First-principles data

crystal; symmetry; system; theory; remark; result
HfZrO4; Cmmm; K on Hf's site; DD-RSH-CAM; -; "shortest K–O bond length, q = -3 2.34 Å; off-center displacement of K (charge state -3) 0.04 Å"
4H-SiC; P63mc; B on C's site next to B on Si's site, 4H polytype, charge 0, Cs symmetry, local vibrational mode: the highest of 2, mostly of atoms other than the defect's B and B, in a phonon gap; r²SCAN; its lab check passed, but had no case like this; "harm. freq. 691 1/cm; ω_harm (¹¹B → ¹⁰B at both defect B atoms) 693 1/cm"
rhodium aluminide; Pm3̄m; Zr atom occupying a Rh lattice site (ZrRh); r²SCAN; "not checked against measurements; may not be converged with the cell's size"; heat of solution of zirconium (references: bulk Zr and bulk Rh) 3.44 eV
CH₃C(CH₂)N* → CH₃C(CH)N* + H* on Al/Cu-terminated θ-CuAl₂(101); -; -; RPBE//rev-vdW-DF2; the surface itself rearranges; activation energy (E_a) relative to the adsorbed reactant state 1.33 eV
Ga₂O₃ in the amorphous state; -; Ga atom (bonded to 4 O at 1.81 to 1.92 Å), defect-free quenched configuration #5; r²SCAN; "such values missed their lab check; a learned potential made the glass; the sign means little, as η is near 1"; "nuclear quadrupole coupling constant C_Q of ⁷¹Ga 21.0 MHz; η (EFG) 0.93"
the gas-phase dissociative ionization e⁻ + GaCl2(iPr-amd) → GaCl(iPr-amd) + Cl⁺ + 2 e⁻; -; iPr-amd: N,N'-diisopropylacetamidinato; ωB97M-V//ωB97X-D3(BJ); not checked against measurements; thermodynamic threshold energy at 0 K 17.55 eV
a-InZnO (In:Zn = 5:1); -; "In atom (bonded to 6 O; 2.65 Å from the defect) (the higher in coupling of 2 such) at interstitial H (charge -1; as a hydroxyl; nearest metals Zn at 2.4 Å, In at 2.6 Å, In at 2.6 Å, In at 2.7 Å and In at 2.9 Å)"; HSE06 on r2SCAN geometries; "such values missed their lab check, which had only other elements; a learned potential made the glass; metals trap two of the electrons, and in HSE06 such forms are almost never as stable as charge +1; includes a lasting rearrangement of the glass"; ¹¹⁵In quadrupolar coupling constant C_Q 169 MHz
amorphous In-Zn oxide (In:Zn = 2:1); -; "In atom (bonded to 4 O and 1 H; to 5 O without the defect; 2.04 Å from the defect) at an O vacancy holding two H (charge +2; as one H on metal and a hydroxyl; the missing O was bonded to 1 In and 2 Zn; nearest metals Zn at 1.7 Å, In at 2.1 Å, Zn at 2.5 Å, In at 3.4 Å and In at 3.5 Å)"; r²SCAN; "not checked against measurements; a learned potential made the glass; without the cell's charged background, about 0.2 eV higher per unit of positive charge; with the core hole its sign may differ"; "ΔE_B(In 1s, initial state) with respect to the pristine-film In average 0.84 eV; In 1s binding energy shift in the initial-state approximation, relative to the same atom without the defect 0.74 eV"
ZnTe; F-43m; In on Zn's site, charge +1, no free-carrier scattering, 1e20 defects/cm³; r2SCAN + T-matrix and Boltzmann transport; "this method missed its lab check on dopants that give free carriers; the defect's scattering is probably a little low; the change in the bonds probably reaches beyond the atoms calculated"; "lattice thermal conductivity reduction at 300 K 12 %; 300 K thermal resistivity rise due to defects 7.6 m K/kW"
surface reaction SiFN(CH₃)₂(a) → N(CH₃)₂(a) + SiF(a) on ZrSi₂(021) terminated by Si (cell with c < a < b); -; -; rev-vdW-DF2; this method missed its lab check; activation energy (E_a) relative to the adsorbed reactant state 0.51 eV
a-InGaO (In:Ga = 3:1); -; "O atom (bonded to 4 In; 3.44 Å from the defect) at an O vacancy holding one H (charge +1; as H on metal; the missing O was bonded to 3 In; nearest metals In at 2.2 Å, In at 2.5 Å, In at 2.6 Å, In at 2.8 Å and Ga at 3.0 Å)"; HSE06 on r2SCAN geometries; "such values missed their lab check; a learned potential made the glass"; ¹⁷O C_Q -1.54 MHz
gaseous CuCl(NH3); -; name: amminechlorocopper; binary-encounter-Bethe (BEB) theory on G0W0 levels//ωB97X-D3(BJ); not checked against measurements; "total electron ionization cross section at 10 eV 0.217 Å²; total electron ionization cross section at 12 eV 0.897 Å²; total electron ionization cross section at 15 eV 2.01 Å²; total electron ionization cross section at 20 eV 3.70 Å²; total electron ionization cross section at 30 eV 6.45 Å²; total electron ionization cross section at 50 eV 9.16 Å²"
amorphous Ga-Zn oxide (Ga:Zn = 2:1); -; "H atom (of a hydroxyl; nearest O at 0.968 and 2.18 Å; its O has Zn at 1.98 Å (which has 4 O), Ga at 2.03 Å (5 O)) at interstitial H (charge +1; as a hydroxyl; nearest metals Zn at 2.3 Å, Ga at 2.4 Å, Zn at 2.8 Å, Ga at 3.0 Å and Ga at 3.1 Å)"; r²SCAN; "such values missed their lab check, which had only other elements; a learned potential made the glass"; "²H QCC (C_Q) 0.292 MHz; η (EFG) 0.04"
bare (111)-oriented iridium surface; -; "C atom (in CH3; bonded to 3 H, and to Ir of the surface) of the adsorbed product of the step AlMe2(OiPr) → AlMe(OiPr)* + Me*, adsorbate coverage of 0.98 per nm²"; RPBE ΔSCF on r2SCAN+rVV10 geometries; "its lab check passed, but had no case like this; the product may have lower forms"; C 1s core-level binding energy relative to E_F (calibrated against one experimental peak) 282.81 eV
wurtzite zinc monoxide; P6₃mc; vacancy-Cu pair (VO–CuZn), spin-polarized, total moment 1 μB at charge state +2 and 0 μB at charge state +1; HISS + one-dimensional multiphonon theory with HSE06 coupling; such values missed their lab check badly, and real capture can be far faster; direct nonradiative multiphonon electron capture cross section at T = 300 K, initial charge state +2 2.6e-14 cm²
2×1 reconstructed Si₀.₅Ge₀.₅(100) surface, each dimer atom bearing one H, with F substituted for H at a density of 0.8 per square nanometre; -; recoil ejection of SiF from the surface, SiF kicked as a whole normal to and out of the surface, 2 Si-Si and 1 Si-Ge bonds to the surface, Si lying 1.57 Å below the top atom, 1.22 nm² lateral cell, 0 K; RPBE on r2SCAN geometries; not checked against measurements; E_removal (neutral SiF to infinite separation, unrelaxed) 5.48 eV
aqueous etch step in which H₃PO₄ breaks the Si-O bond of the Sn-silicate cluster SiF₃-OSn(OH)₃; -; microsolvated by 3 extra waters, 1 mol/L etchant, associative route; ωB97M-V/SMD//B3LYP-D4; "this method missed its lab check; includes the metal's uptake of water; the metal may hold too few waters; forms with a further bridge, which can be much lower, were left out"; "relative electronic energy of intermediate 3 (adduct, separated reactants as zero) -136.8 kJ mol⁻¹; electronic energy of the 4th TS (H is transferred) minus the sum of the electronic energies of the isolated reactants -131.1 kJ mol⁻¹; electronic energy of INT4 (adduct) relative to the separated reactants -137.9 kJ mol⁻¹; ΔE_el(TS5, Si–O cleavage) vs. separated reactants -107.0 kJ mol⁻¹; electronic energy of the post-reactive complex measured from the reactants at infinite separation -121.6 kJ mol⁻¹"
mono-Cl-terminated Si(100)-(2×1) (one Cl bonded to each dimer atom); -; etch step F(g) → F (on its neighbour Si), with the surface's Si-Si (the named bond) parted (the first reaction of F• near the Si-Si dimer bond of (*Si)2(*SiCl)SiCl), lateral cell area of 1.18 nm²; HSE06-D3(BJ)//r2SCAN+rVV10; "this method missed its lab check on barriers; a barrierless path may exist; a lower path may exist; another bond may react more easily; its electronic state is in doubt; semilocal DFT tends to lower or remove radicals' barriers; the etchant has already bound at the start; the saddle covers only part of the step; the saddle may be that of another motion"; reverse activation energy 1.68 eV
a-InGaZnO (In:Ga:Zn = 3:2:1); -; "Zn atom (bonded to 4 O; 3.56 Å from the defect) at an O vacancy holding one H (charge -1; as H on metal; the missing O was bonded to 2 In and 1 Ga; nearest metals Ga at 1.7 Å, In at 1.8 Å, In at 2.2 Å, Ga at 3.1 Å and Ga at 3.4 Å)"; r²SCAN; "such values missed their lab check; a learned potential made the glass; it may ionize in a larger cell; metals trap two of the electrons, and in HSE06 such forms are almost never as stable as charge +1"; "⁶⁷Zn quadrupolar coupling constant C_Q 24.6 MHz; η (EFG) 0.02"
a-InGaO (In:Ga = 2:1); -; "O atom (bonded to 3 Ga; 3.86 Å from the defect) at interstitial H (charge +1; as a hydroxyl; nearest metals In at 2.5 Å, Ga at 2.6 Å, In at 2.6 Å, Ga at 2.8 Å and In at 2.8 Å)"; HSE06 on r2SCAN geometries; "such values missed their lab check; a learned potential made the glass; the sign means little, as η is near 1"; ¹⁷O C_Q 2.45 MHz
reaction Si2Cl6* → 2 SiCl3* on Ni/Si-terminated NiSi(111) precovered with 0.6 iPr-dad per nm²; -; 1.54 nm² cell, iPr-dad: 1,4-diisopropyl-1,4-diazabutadiene; r2SCAN+rVV10//rev-vdW-DF2; "the same calculation in rev-vdW-DF2 missed its lab check on clean surfaces' barriers; only an estimate, as no saddle converged; the clean surface's cell may differ in width; the clean surface's value is doubtful"; E_TS(covered) − E_TS(clean), both relative to the gas phase -0.39 eV
adsorbed N atom on the bare (110) surface of GaSb; -; 0.63 adsorbates per nm²; r2SCAN+rVV10; a bond of the surface opens; "slab deformation energy 1.61 eV; adsorbate-surface interaction energy E_int at the adsorbed geometry -5.00 eV; nonlocal dispersion contribution to the adsorption energy -0.07 eV; change in zero-point vibrational energy on adsorption 0.09 eV; maximum adsorbate vibrational wavenumber (harmonic approximation) 731 1/cm"
amorphous In-Ga-Zn oxide (In:Ga:Zn = 1:2:1); -; "O atom (bonded to 2 Ga and 1 Zn; 2.77 Å from the defect) at interstitial H (charge -1; as a hydroxyl; nearest metals Zn at 2.3 Å, Ga at 2.6 Å, In at 2.7 Å, In at 2.7 Å and In at 2.8 Å)"; r²SCAN; "not checked against measurements; a learned potential made the glass; metals trap two of the electrons, and in HSE06 such forms are almost never as stable as charge +1; includes a lasting rearrangement of the glass; without the cell's charged background, about 0.2 eV higher per unit of positive charge; with the core hole its sign may differ"; "ΔE_B(O 1s, initial state) with respect to the pristine-film O average 0.17 eV; O 1s binding energy shift in the initial-state approximation, relative to the same atom without the defect 0.29 eV"
amorphous Ga-Zn oxide (Ga:Zn = 1:1); -; Zn atom (bonded to 5 O at 1.98 to 2.12 Å), defect-free, quenched sample 4; r²SCAN; "such values missed their lab check; a learned potential made the glass"; "⁶⁷Zn quadrupolar coupling constant C_Q 18.0 MHz; η (EFG) 0.74"
splitting of surface-bound CH₃CH₂OH into surface-bound CH₃CHOH and H on the rhodium (111) surface already carrying 1.9 ethylcyclopentadienyl ligands per square nanometer; -; simulation cell of 1.57 nm² in the surface plane; optB88-vdW//rev-vdW-DF2; the same calculation in rev-vdW-DF2 missed its lab check on clean surfaces' barriers; "activation energy (E_a) relative to the adsorbed reactant state 0.76 eV; reverse activation barrier from the separately adsorbed products 0.74 eV"
Al₃Os₂; I4/mmm; freestanding 3.09 nm (101) film, 51-layer slab, Al-terminated on both sides, outermost Al–Al interlayer spacing 0.59 Å before relaxation; PBEsol on rescaled r2SCAN geometries; this method missed its lab check on elements' work functions; electron work function 3.99 eV
zinc-blende gallium monophosphide; -; Zn-Cd pair (ZnGa–CdGa), charge -1, spin 1/2, about Cs symmetry, nucleus: P with 2 Ga at 2.31 Å, 1 Zn at 2.36 Å and 1 Cd at 2.55 Å, with the most spin; r2SCAN on HSE06 geometries; -; N↑ − N↓ in the atom's Voronoi cell 0.259 electrons
aluminium arsenide; F4̄3m; recoil event initiated on the aluminum sublattice, T = 0 K, N = 144 atoms, CN = 4 (As), PKA direction [0.27 -0.77 1], 48° off the PKA→As bond vector, impact parameter b = 1.0 Å to Al 3.9 Å ahead; r2SCAN molecular dynamics; "not checked against measurements; from the kinematics of one head-on collision with a free atom"; "threshold H ion energy for any lasting displacement damage 74.9 eV; threshold He ion energy for any lasting displacement damage 23.1 eV; threshold B ion energy for any lasting displacement damage 12.7 eV; threshold F ion energy for any lasting displacement damage 10.7 eV; threshold Ar ion energy for any lasting displacement damage 10.8 eV; threshold As ion energy for any lasting displacement damage 13.4 eV"
a single N adatom on Os(0001); -; -; RPBE; the same calculation in r2SCAN+rVV10 missed its lab check on barriers; E_a for hopping along the fast-diffusion direction 0.930 eV
bare Mo(110); -; band of the symmetric Mo-F stretch of F bonded to three Mo (one mode per cell) at the reacting site before the step F* + SiMe3* → SiMe3F (earlier: SiMe3F dissociates at its bond to F), 1.1 nm² cell; rev-vdW-DF2; not checked against measurements; IR intensity per cell with the field normal to the surface 1.8 km/mol
SnF₄(001); -; reaction Sn* + 4 F* + 2 C2H6(g) → Sn vacancy + SnF2(C2H5)2(g) + 2 HF(g) at a top Sn atom (originally bonded to 6 F), lateral cell area of 1.65 nm²; rev-vdW-DF2//r2SCAN+rVV10; r2SCAN+rVV10 missed its lab check on which materials etch; overall energy of reaction per atom etched 4.17 eV
an antiparallel bilayer of MgCl2 on HfS2 in AbC AcB stacking; -; sites lettered from the bottom, anions in capitals, strained to a common lattice; optB86b-vdW; not checked against measurements; "E_VBM − E_vac (top side) -6.402 eV; E_C − E_vac,top -5.207 eV"